DFT results

TM gives C10H18Br2N4S2Sn (space group P-1, No. 2) (at 6 GPa) a calculated direct band gap of 3.571 eV.
PBEsol predicts that wurtzite gallium arsenide (space group P63mc, No. 186) (-1.5% biaxial strain in the (11-20) plane) (remark: doubtful: two programs disagree under PBEsol) has an effective mass of electrons of 0.14 mₑ. When unstrained GaAs (phase not stated) is measured, the electron mass is 0.067 m_e (zone centre).
PET-OMAD-S (machine-learned potential) predicts that GeMg4O8Si (space group F-43m, No. 216) (-1.5% biaxial strain in the (001) plane) has a strain energy per atom of 4.550 meV/atom and a mean in-plane stress (negative in compression) of -5.113 GPa.
RS-DDH predicts that C4H9NO4Se (space group Pc, No. 7) has a calculated direct band gap of 7.252 eV.
GAM gives C22H24S2 (space group P-1, No. 2) (at 0.5 GPa) (remark: doubtful) an effective mass of electrons of 4.35 mₑ.
r²SCAN predicts that B4GaMn2W (space group Pmmm, No. 47) has a DOS near E_F (about ±0.2 eV) of 0.422 states/eV per atom, a spin polarization near the Fermi level of -41.23 % and a largest single-site spin moment (m_max) of 2.175 Bohr magnetons.
AM05 gives tetragonal calcium titanate (-0.75% uniaxial strain along [110]) a calculated direct band gap of 2.299 eV. Measurements on unstrained CaTiO3 (orthorhombic perovskite, Pnma) find a smallest direct gap of 3.5 eV (Gamma-Gamma, approximate).
r2SCAN+D3(BJ)+SOC predicts that stannite Cu2GeHgS4 (space group I-42m, No. 121) (+2% uniaxial strain along [100], other dimensions held) has a strain energy per atom of 2.552 meV/atom and a tension-positive uniaxial stress of 2.075 GPa.
r²SCAN gives LuOH (space group R-3m) a mean atomic volume of 12 Å³/atom.
PET-OMat-S (machine-learned potential) gives AuSn2Te3 (space group Immm) a mean atomic volume of 29 Å³/atom.
PBEsol predicts that Ga3Ge2 (space group R-3m) has a lowest ω_opt(Γ) (< 0 if imaginary) of 80.50 cm-1.
PET-OMat-S (machine-learned potential) predicts that AsCdGaSe (space group R3m, No. 160) (on the lattice of CdGaSbSe) has a Hill-averaged shear modulus G_H of 22.56 GPa, an E_Hill of 52.91 GPa, a C11 of 55.53 GPa, a C12 of 10.18 GPa, a C13 of 10.10 GPa and a C33 of 72.35 GPa.
r²SCAN gives Ag2Co2In3Sb3 (space group P3m1, No. 156) a C33 of 88.03 GPa, a C44 of 31.88 GPa, a Poisson's ratio (Hill) of 0.357, a longitudinal wave speed c_L in a polycrystal of 3.619 km/s, a polycrystalline transverse sound velocity of 1.708 km/s and a θ_D^el of 206.6 K.
r2SCAN+rVV10 predicts that MnNiS2 (space group P-4m2, No. 115) has a calculated energy band gap of 0.0 eV.
r²SCAN gives AlAu2BSe4 (space group I-4, No. 82) (on the lattice of Ag2AlBSe4) an effective mass of electrons of 0.09 mₑ.
HSE06 predicts that monoclinic gallium(III) sulfide (space group Cc, No. 9) (+3.6% biaxial strain in the (001) plane) has a maximum first-shell Ga–neighbour separation r_max of 2.362 angstrom and a lattice strain Δd/d_0 of the (001) planes of -0.996 %.
TASK gives H3Se2 (space group P1, No. 1) (at 2 GPa) a calculated energy band gap of 3.0 eV.
PBEsol gives ErO8Rb3V2 (space group P-3m1, No. 164) (remark: not the ground state; doubtful: a reported test of magnetic order or of stability may not show what is said of it) a net spin moment of 0.2 Bohr magnetons per atom.
AM05 gives Ca4NiPd3Zn2 (space group C2, No. 5) (remark: doubtful: it includes the strain energy of another functional's geometry) a formation enthalpy of -0.5 eV/atom.
HSE06 gives MoSe3SnTe (space group Pm, No. 6) a DOS near E_F (about ±0.2 eV) of 0.286 states/eV per atom.
HSE06 predicts that Ta3Co7NiAl (space group P3m1) (remark: doubtful) has a formation enthalpy of -0.2 eV/atom.
PET-OMAD-S (machine-learned potential) predicts that In3Pd4 (space group R-3, No. 148) (+2.25% uniaxial strain along [1-100]) has a strain energy per atom of 0.993 meV/atom and a tension-positive uniaxial stress of 0.984 GPa.
r2SCAN+D3(BJ) gives cerium(III) bromide (space group Cmcm, No. 63) a largest single-site spin moment (m_max) of 0.983 Bohr magnetons.
LDA predicts that antiperovskite Ba3OSn (space group Pm-3m, No. 221) (+3% uniaxial strain along [001], other dimensions held) has a calculated energy band gap of 0.0 eV.